Computed values

the gas-phase dissociative ionization e⁻ + SnCl3(acac) → SnCl3 + acac⁺ (rearranged) + 2 e⁻ (acac: acetylacetonato) was studied in ωB97M-V//ωB97X-D3(BJ) (remark: not checked against measurements), where its thermochemical threshold E<sub>th</sub>(0 K) equals 11.37 eV. Within CCSD(T)//ωB97X-D3(BJ), the gas-phase DEA reaction SnH<sub>2</sub>Cl + e⁻ → SnH<sub>2</sub> + Cl⁻ (remark: not checked against measurements) is found to have a thermochemical threshold E<sub>th</sub>(0 K) of -0.75 eV.